Calculated properties

crystal; symmetry; theory; isotropic shear modulus μ (Hill approximation) [GPa]; Hill Young's modulus E_H [GPa]; second-order elastic constant C11 [GPa]; second-order elastic constant C12 [GPa]; second-order elastic constant C44 [GPa]
Pt7Au; Fm-3m; EAM (force field); 52.41; 147.6; 316.8; 242.0; 65.67